Simulation summary

Calculations on Co_Ge in diamond-cubic germanium (at the measured lattice, charge -1, spin 1, about C3v symmetry, nucleus: Ge with 1 Co at 2.39 Å and 3 Ge at 2.44 to 2.46 Å, 2.39 Å from the atom with the most spin) with HSE06 (remark: sensitive to the k-mesh) yield a net spin on the atom (in its Voronoi cell) of -0.136 electrons, a net s spin on the atom (in its PAW sphere) of -0.009 electrons, a net p spin on the atom (in its PAW sphere) of -0.101 electrons and a net d spin on the atom (in its PAW sphere) of 0.003 electrons.
Calculations on a Ca_Hf-S_O pair in m-hafnium oxide (charge -1, spin 1/2, on the O site with 3 Hf at a mean 2.08 Å, about C1 symmetry, nucleus: Hf with 6 O at 2.03 to 2.20 Å and 1 S at 2.47 Å, 2.47 Å from the atom with the most spin) with r2SCAN on HSE06 geometries (remark: this charge is never the stable one) yield a net spin on the atom (in its Voronoi cell) of -0.002 electrons.